DFT results

FeB-type HfSi (space group Pnma, #62), (100)-oriented surface, slab thickness = 6.8 Å by DFT (r2SCAN) -> average nearest-neighbor distance 2.528 Å, distance between the top and bottom atomic planes of the slab 5.194 Å, shortest interatomic distance 2.417 Å
NbCrN (space group P4/nmm, #129), (100)-oriented surface, slab thickness = 6.0 Å by DFT (PBE) (remark: doubtful) -> average nearest-neighbor distance 2.008 Å, distance between the top and bottom atomic planes of the slab 4.665 Å, shortest interatomic distance 1.921 Å
L12 Ni3Pd, (111)-oriented surface, slab thickness = 8.4 Å by DFT (PBE) -> average nearest-neighbor distance 2.526 Å, distance between the top and bottom atomic planes of the slab 6.449 Å, shortest interatomic distance 2.510 Å
TiNbO4 (space group I-4m2, #119), (100)-oriented surface, slab thickness = 7.9 Å by DFT (PBE) -> average nearest-neighbor distance 1.892 Å, distance between the top and bottom atomic planes of the slab 6.250 Å, shortest interatomic distance 1.806 Å
Ta2O5 (space group Cmmm, #65), (010)-oriented surface, slab thickness = 13.1 Å by DFT (r2SCAN) -> average nearest-neighbor distance 1.931 Å, distance between the top and bottom atomic planes of the slab 11.04 Å, shortest interatomic distance 1.882 Å
2H-AlP, (11-20)-oriented surface, slab thickness = 11.6 Å by DFT (PBEsol) -> average nearest-neighbor distance 2.337 Å, distance between the top and bottom atomic planes of the slab 10.00 Å, shortest interatomic distance 2.300 Å
In2SbBi (space group P4mm, #99), 2D slab, N = 4 layers by PBE+D3(BJ) -> average nearest-neighbor distance 3.029 Å, thickness excluding van der Waals radii 18.41 Å, average interlayer spacing 4.914 Å
GaP (space group R-3m, #166), (11-20)-oriented surface, slab thickness = 7.8 Å by DFT (PBE) -> average nearest-neighbor distance 2.287 Å, distance between the top and bottom atomic planes of the slab 6.270 Å, shortest interatomic distance 2.195 Å
BaPb (space group Cmcm, #63), (100)-oriented surface, slab thickness = 10.6 Å by DFT (PBEsol) -> average nearest-neighbor distance 3.315 Å, distance between the top and bottom atomic planes of the slab 8.144 Å, shortest interatomic distance 3.028 Å
HfNbN2 (space group C2/m, #12), (010)-oriented surface, slab thickness = 6.1 Å by DFT (PBE) -> average nearest-neighbor distance 2.105 Å, distance between the top and bottom atomic planes of the slab 4.612 Å, shortest interatomic distance 2.007 Å
Ca2N (space group R-3m, #166), (11-20)-oriented surface, slab thickness = 3.6 Å by DFT (PBEsol) -> average nearest-neighbor distance 2.181 Å, distance between the top and bottom atomic planes of the slab 1.892 Å, shortest interatomic distance 2.181 Å
CrP, (100) film, about 8 Å thick, with Sb for the outermost P by DFT (PBEsol) (remark: doubtful) -> average nearest-neighbor distance 2.357 Å, thickness excluding van der Waals radii 8.341 Å, substituent–host nearest-neighbor distance in the film 2.719 Å